Simulation summary

amorphous InGaZnO4 of low density (5.53 g/cm³), In atom (bonded to 5 O; to 6 O without the defect; 3.89 Å from the defect) at an O vacancy holding two H (charge 0; as two H on metals; the missing O was bonded to 1 In, 1 Ga and 1 Zn; nearest metals Zn at 2.6 Å, In at 2.6 Å, Ga at 2.7 Å, Zn at 2.9 Å and Zn at 3.2 Å) / r2SCAN (remark: not checked against measurements; a learned potential made the glass; with the core hole its sign may differ) / In 1s binding energy shift in the initial-state approximation, relative to the In mean in the pristine film: -0.42 eV / initial-state indium 1s core-electron binding energy minus that of the same atom without the defect: -0.13 eV